Simulation summary

TeO3 [P6322], V substituting for Te, 1 in 12 by r²SCAN+D3(BJ)-ATM → net μ_spin per cell 1 Bohr magnetons, maximum spin magnetic moment on a single atom 0.143 Bohr magnetons